formula  symmetry  case  method  remark  result
monoclinic Ga2O3  -  O vacancy adjacent to O-site N, at O sites with 3 Ga neighbors (average 1.91 Å) and 4 Ga neighbors (average 2.01 Å), spin moment 1 μB in the 0 charge state and 0 μB in the -1 charge state, with the -1 charge state in a metastable structure  HSE06 hybrid DFT  one charge is never the lowest (negative U); the host also self-traps holes; such barriers missed their lab check, and real ones can be far lower  classical activation energy for hole capture at charge -1, from the CC diagram 1.12 eV; Marcus barrier for hole capture in charge state -1 0.96 eV
Zn2SnO4 (P4122) doped with 1.5×10^21 cm^-3 Hf on Zn sites (6.25% substitution)  -  neutral dopant in a periodic supercell, site coordinated by 6 O, undoped r2SCAN lattice parameters, site symmetry 2, without SOC  TASK on r²SCAN geometries  not checked against measurements  calculated band gap Eg of the undoped host 2.892 eV
amorphous As2Se3 network  -  one Ar atom, transition state with closest guest–host pair Ar···As at 3.07 Å, in one cell's bottleneck centred 1.71 Å from the nearest atom of the glass without the guest  r²SCAN+rVV10  a learned potential made the glass; a lower path may be missing; the top is approximate, as no saddle converged  atoms-in-molecules (AIM) charge on argon -0.03 e; greatest distance moved by any atom of the glass 2.16 Å; glass-network distortion energy ΔE_dist 0.84 eV
SiH2(OCH3)2 + H2 → SiH3OCH3 + CH3OH TS (protolysis, gas phase)  -  along the singlet reaction coordinate  ωB97X-D3(BJ)  -  breaking Si–O bond length 1.86 Å; Mayer bond order for the Si-O bond being cleaved 0.63; hydrogen–hydrogen separation in the breaking bond 1.18 Å; Mayer bond order (MBO) of the H–H bond being broken 0.35; forming Si–H bond length 1.76 Å; Mayer bond order of the developing silicon–hydrogen bond 0.58
the aqueous conversion of [Y(C2H4NO2)(OH)(H2O)5]⁺ (square antiprismatic, singlet, ligand bound by 1 amine N and 1 carboxyl O) to [Y(C2H4NO2)(OH)(H2O)6]⁺ (square antiprismatic, singlet, ligand bound by 1 carboxyl O)  -  balanced by liquid water; ligand, in any protonation state: glycinate  ωB97M-V/SMD//B3LYP-D4 with 12 explicit outer waters and a learned potential's vibrations  not checked against measurements; unsure by about 10 kJ/mol  standard Gibbs energy change at 25 °C 9.0 kJ mol⁻¹
amorphous Ga-Zn mixed oxide with a molar Ga-to-Zn ratio of 1:2  -  Zn atom (bonded to 4 O; 3.62 Å from the defect) at an O vacancy (charge +2; the missing O was bonded to 3 Zn; nearest metals Zn at 2.1 Å, Zn at 2.7 Å, Zn at 2.7 Å, Ga at 3.2 Å and Zn at 3.3 Å)  LAK on r²SCAN geometries  such values missed their lab check; a learned potential made the glass; includes a lasting rearrangement of the glass  ⁶⁷Zn quadrupole coupling C_Q (eQV_zz/h) 25.7 MHz
reaction Ti(CH3)(NH2)Cp2* → Ti(NH2)Cp2* + CH3* on N/Ti-terminated TiN(100)  -  -  harmonic transition-state theory on rev-vdW-DF2  this method missed its lab check on barriers; only an estimate, as no saddle converged  decadic logarithm of the forward rate coefficient in s⁻¹ at 200 °C 8.7; decadic logarithm of the forward rate coefficient in s⁻¹ at 300 °C 9.4; decadic logarithm of the forward rate coefficient in s⁻¹ at 400 °C 9.9; lg(k_rev/s⁻¹) at 300 °C, site-normalised, unit coverages 3.3
hexagonal AlN (P63mc) with Si substituting for 2.78% of the Al atoms (1.3×10²¹ cm⁻³)  -  supercell with periodic neutral dopants, lattice constants from r2SCAN for the undoped host, m site, no spin-orbit  HSE06 on r²SCAN geometries  not checked against measurements; another form is close in energy, and other methods may prefer it  calculated average energy above Ev of the dopant-induced gap band in the majority-spin channel 4.57 eV; calculated minimum energy E_min of the impurity-derived majority-spin gap states (vs. VBM) 4.40 eV; calculated top of the majority-spin in-gap impurity band relative to the VBM 4.63 eV; in-gap impurity band filling (majority spin) 100 %; degree of localisation on Si of the majority-spin impurity band in the gap 20 %; degree of localisation of the majority-spin in-gap impurity band on the atoms neighbouring Si 30 %
o-HfO2  Pca21  Hf-site Ta adjacent to Hf-site Sc, charge +1, spin 1/2, about C1 symmetry, nucleus: O with 2 Hf at 2.02 to 2.12 Å and 1 Sc at 2.14 Å, 2.67 Å from the atom with the most spin  r²SCAN on HSE06 geometries  the electron may be partly the host's own; in a test radical the isotropic part was over 25% off the all-electron value  isotropic hyperfine parameter a for ¹⁷O -10.5 MHz; ¹⁷O anisotropic hfi parameter (A∥ − a)/2 -11.6 MHz
amorphous In-Ga-Zn-O (In:Ga:Zn = 1:4:1)  -  O atom (bonded to 2 In and 1 Ga; 3.49 Å from the defect) at an O vacancy (charge +2; the missing O was bonded to 1 In and 2 Ga; nearest metals In at 1.8 Å, Ga at 2.2 Å, Ga at 2.5 Å, In at 3.2 Å and Ga at 3.5 Å)  LAK on r²SCAN geometries  such values missed their lab check; a learned potential made the glass; includes a lasting rearrangement of the glass  ¹⁷O quadrupolar coupling constant C_Q 4.81 MHz
clean Ge(100)-p(2×2) surface with asymmetric dimers  -  surface Ge atom (bonded to 2 Ge, and to O of the adsorbate; 0.8 Å below the adsorbate-free surface's top heavy atom) beside adsorbed atomic O, surface coverage 0.78 nm⁻²  HSE06 ΔSCF on r²SCAN+rVV10 geometries  a 3p hole stands in for the 3d one; a bond of the surface opens; less sure, as electrons probably drifted into a level that the hole pulls down  EB(Ge 3d5/2) (adsorbate-free surface E_vac = 0, calibrated to one experimental line) 34.63 eV; Ge 3d5/2 chemical shift referenced to the substrate's own Ge 3d5/2 line 0.80 eV
amorphous In-Ga-Zn-O (In:Ga:Zn = 1:2:1)  -  O atom (neighbours Ga at 1.82 Å (which has 4 O), Ga at 1.88 Å (4 O), Zn at 2.03 Å (5 O); 3.13 Å from the defect) at an O vacancy (charge 0; the missing O was bonded to 2 Ga and 1 Zn; nearest metals Ga at 1.6 Å, Ga at 1.9 Å, Zn at 2.6 Å, Ga at 3.0 Å and Ga at 3.1 Å)  r²SCAN with half a core hole  such values missed their lab check; a learned potential made the glass  O K-edge absorption onset shift relative to the same atom without the defect -0.53 eV; O K-edge NEXAFS centroid shift referenced to the same atom without the defect 0.15 eV